DFT results

Calculations on B4NiO7 (Cmcm) with r2SCAN+U yield a density of 3.97 g/cm³ and an energy above competing phases of 5 meV/atom.
Calculations on Ba3Se8V2 (I-43d) with r²SCAN yield a magnetic moment of 0.00 μB per atom.